[HSE06] Ag2GeTe3 (Cc, no. 9), (0 1 0) facet, 6.7 Å thick film: ionization energy = 5.38 eV
[r²SCAN] Ti3AuC (Pm-3m): D(E) averaged from about 0.4 eV below to about 0.4 eV above E_F = 0.576 states/eV per atom
[r²SCAN+rVV10] wurtzite GaAs (P63mc), Ag substituting for Ga, 1 in 18 (remark: doubtful): substitutional energy = 2.28 eV
[r²SCAN+D4] H2ZnSO5 (C2/c, no. 15), neutral V_O (next to 1 H and 1 S), 36-atom host supercell, chemical potentials taken from the elemental phases (remark: doubtful: it includes the strain energy of another functional's geometry): defect formation energy = 3.23 eV
[MS-PBEl] ordered Ba0.5Sr0.25Ca0.25 (Cm, no. 8), Hf_Ca, substitution level 1/9 (remark: doubtful: it includes the strain energy of another functional's geometry): substitutional energy = 3.14 eV
[r²SCAN] LiO2Cl (P42/ncm, no. 138), isolated sheet, 2-layer slab: calculated energy gap = 3.20 eV
[r²SCAN] Bi2Ge3O9 (P63/m), H substituting for O (next to 1 Ge), 1 in 18: calculated widest gap in the density of states around E_F = 2.344 eV, calculated gap between the highest occupied and lowest unoccupied levels = 0.835 eV
[SCAN+rVV10] H4CrO2Cl2 (C2/m, no. 12) (remark: not the ground state): largest local spin magnetic moment μ_spin = 3.716 Bohr magnetons
[r²SCAN] Ti2Pt3 (Fmmm): D(E) averaged from about 0.4 eV below to about 0.4 eV above E_F = 0.653 states/eV per atom
[GW (G0W0@r²SCAN)] Ga6Al4As5P3Sb2 (C2, no. 5): calculated energy gap = 1.58 eV
[MS1] La5Tl3 (I4/mcm, no. 140): D(E) averaged from about 0.4 eV below to about 0.4 eV above E_F = 0.985 states/eV per atom
[GGA-PBEsol] FeCoGa (I4mm, no. 107), neutral Ga_Co, 27-atom host supercell, chemical potentials taken from the elemental phases: defect formation energy = 0.98 eV